Simulation summary

the reactant complex of the gas-phase protolysis ScCl3 + (CH3)2NNH2 → Sc(CH3N(CH3)NH)Cl2 + HCl, singlet; ωB97X-D3(BJ); Sc-Cl distance (bond that the reaction breaks): 2.33 Å; Sc-Cl Mayer bond order (bond that the reaction breaks): 0.94; H-N distance (bond that the reaction breaks): 1.02 Å; H-N Mayer bond order (bond that the reaction breaks): 0.94; Sc-N distance (bond that the reaction forms): 2.22 Å; Sc-N Mayer bond order (bond that the reaction forms): 0.61
zinc blende InP, substitutional cadmium impurity at the indium site, -1 charge state, 1 × 10²⁰ defects per cm³, excluding phonon scattering by free carriers; r²SCAN + T-matrix and Boltzmann transport (remark: this method missed its lab check on dopants that give free carriers; the defect's scattering is probably a little low); mean phonon-defect scattering rate from the force-constant change alone (0.5 THz): 0.0074 ns⁻¹; mean phonon-defect scattering rate from the force-constant change alone (1 THz): 0.20 ns⁻¹; mean phonon-defect scattering rate from the force-constant change alone (1.5 THz): 5.1 ns⁻¹; mean phonon-defect scattering rate from the force-constant change alone (2 THz): 25 ns⁻¹; mean phonon-defect scattering rate from the force-constant change alone (3 THz): 23 ns⁻¹
bare Cu(111), reaction [C6H5S]* + Ru(EtCp)2 → EtCp* + [C6H5S]Ru(EtCp) (Ru(EtCp)2 = bis(ethylcyclopentadienyl)ruthenium) at a full inhibitor layer of benzenethiol (bound by PhSH → C6H5S* + ½ H2; 5.4 per nm²), 1.48 nm² cell; r²SCAN+rVV10 (remark: a surface atom is drawn up, over an unknown barrier; an inhibitor lifts off the surface, over an unknown barrier; an unconfirmed saddle); Bader charge of the reacting Cu atom at the transition state: 0.49 e; Bader charge of the reacting S atom at the transition state: -0.34 e; Bader charge of the reacting Ru atom at the transition state: 0.62 e
N on O's site in amorphous In-Ga oxide (In:Ga = 3:1); HSE (remark: a learned potential made the glass; not checked against measurements, and a related check on crystals missed); standard deviation over sites of the transition level (+1/-1): 0.23 eV; standard deviation over sites of the transition level above valence band (+1/-1): 0.25 eV
monoclinic HfO₂, substitutional iron impurity at the hafnium site, charge -2, spin 2, about C1 symmetry, nucleus: O with 2 Hf at 1.96 to 2.05 Å and 1 Fe at 2.09 Å, 2.09 Å from the atom with the most spin; HSE; principal ¹⁷O hyperfine value (smallest in size): -8.51 MHz; principal ¹⁷O hyperfine value (middle in size): -9.44 MHz; principal ¹⁷O hyperfine value (largest in size): -14.5 MHz; core-polarization part of the isotropic ¹⁷O hyperfine coupling: 1.01 MHz
NaCl (#225), cleavage on the (110) plane; r²SCAN (remark: this method missed its lab check; leaves out plastic flow and lattice trapping); Griffith mode-I fracture toughness (lowest over the crack front's directions): 0.169 MPa m^0.5; Griffith mode-I fracture toughness (highest over the crack front's directions): 0.178 MPa m^0.5
interstitial C at the coincidence interface of Al-terminated θ-CuAl2(001) with TiN(001), 0.72 nm² of interface per solute atom, surface cell ratio 1:4, relative rotation 0°, residual TiN strain 0.3% / 0.3%; r²SCAN (remark: not checked against measurements; an idealized interface, with no sites tried inside the TiN); segregation energy from an interstitial site in bulk CuAl2 (negative if bound) (most stable site): 0.12 eV
gas-phase EI fragmentation pathway MoOCl + e⁻ → MoO + Cl⁺ + 2e⁻; r²SCAN-D4//ωB97X-D3(BJ) (remark: not checked against measurements); thermochemical threshold energy at 0 K: 17.75 eV
amorphous InGaZnO4 of low density (5.53 g/cm³), O atom (bonded to 3 In and 1 Zn; 2.75 Å from the defect) at an O vacancy holding one H (charge +1; as H on metal; the missing O was bonded to 4 In; nearest metals In at 2.2 Å, In at 2.3 Å, In at 2.5 Å, In at 2.5 Å and Ga at 3.5 Å); r²SCAN (remark: such values missed their lab check; a learned potential made the glass); quadrupole coupling C_Q of ¹⁷O: -2.63 MHz; field-gradient asymmetry η: 0.44
three-pulse thermal ALD process for Al₃Ta with Ta(CH₃)₃Cl₂ first, AlI₃ second and H₂ third on Al-terminated Al₃Ta(110), doses: 10 Pa for 2 s then 100 Pa for 10 s then 100 Pa for 10 s, with 5 s purges; a mean-field microkinetic model on r²SCAN+rVV10//rev-vdW-DF2 (worse than guessing on published processes) (remark: this model missed its lab check; growth from the precursor alone may be false; the model has no sink for the precursor's carbon, so any that stays limits growth; saturation is unsure, as dense layers rebuild the surface; no growth of Al3Ta, with solid TaC favoured; that may be false, as this functional puts deposition too far uphill; not yet steady); net Al growth per cycle (100 °C): -0.0090 atoms/nm²; net Ta growth per cycle (100 °C): 0.00 atoms/nm²; net Al growth per cycle (200 °C): -0.057 atoms/nm²; net Ta growth per cycle (200 °C): 0.036 atoms/nm²
amorphous WO3 with 4.1 OH per nm² (a model of tungsten's native oxide), (benzene)(1,3-cyclohexadiene)ruthenium adsorbed, 1.46 nm² cell; r²SCAN+rVV10 (remark: one patch of a glass that a learned potential made); change in the cell's dipole moment on adsorption (positive if its positive end points outward): 0.61 e Å; zero-point correction to the adsorption energy: 0.05 eV; harmonic entropy of adsorption (250 °C, 1 bar): -194 J/(mol K)
SrRh₆As₄ (#187), r2SCAN-optimized geometry; r²SCAN; ballistic conductance per area (across the (0001) plane): 0.403 ×10¹⁵ S/m²; ballistic conductance per area (across the (10-10) plane): 0.386 ×10¹⁵ S/m²; ballistic conductance per area (across the (11-20) plane): 0.396 ×10¹⁵ S/m²; ballistic conductance per area (across the (10-11) plane): 0.395 ×10¹⁵ S/m²
Ca₂Pd₃Ge (#166), single-crystalline, specularity parameter p = 0, average over crystal orientations; PBEsol + a Boltzmann size-effect model (remark: not checked against measurements; its bulk resistivity comes from a calculation that missed its lab check); thin-film resistivity at 295 K (5 nm thick): 35.1 μΩ cm; thin-film resistivity at 295 K (10 nm thick): 25.2 μΩ cm; thin-film resistivity at 295 K (20 nm thick): 19.7 μΩ cm; thin-film resistivity at 295 K (50 nm thick): 16.3 μΩ cm
zircon (ZrSiO₄), substitutional yttrium impurity at the zirconium site, charge-state-specific ground-state geometry; DD-r²SCAN (remark: not checked against measurements); transition level above valence band (+1/0): 0.69 eV; pressure coefficient of the transition level's height above the valence band (+1/0): -8 meV/GPa; pressure coefficient of the transition level's depth below the conduction band (+1/0): 35 meV/GPa
clean NiAl(110) slab, N atom (bonded to 2 C and Ti; one of 2 alike) of intact adsorbed Ti(NMe2)4, coverage = 1.08/nm2; r²SCAN ΔSCF on r²SCAN+rVV10 geometries (remark: its lab check passed, but had no case like this; the hole is probably overscreened in this small cell); core-level N 1s binding energy (from the Fermi level, calibrated to one measured line): 398.22 eV
oxygen vacancy (V_O) in amorphous indium gallium zinc oxide with In:Ga:Zn = 2:3:1, 174-atom cell, configuration 8, Fermi energy at the conduction band edge, ½O₂ reference; HSE06 (relaxed in HSE06) (remark: a learned potential made the glass; not checked against measurements; corrected for the glass's own relaxation); formation energy at the most stable site (charge +2): 2.29 eV